Simulation summary

When monoclinic Be2Ge2P3As (space group #5) is calculated with WC, the electron effective mass is 0.35 m0. When NaIn2GaCl4 (space group P2/m) is calculated with DFT-PBEsol, the electron effective mass is 0.29 m0. We ran DFT-HSE06 on AgMnInS3 (space group P1) and found that its electron effective mass is 0.23 m0. When rhombohedral magnesium germanium nitride (MgGeN2) (space group #160) is calculated with mBJ, the electron effective mass is 0.23 m0.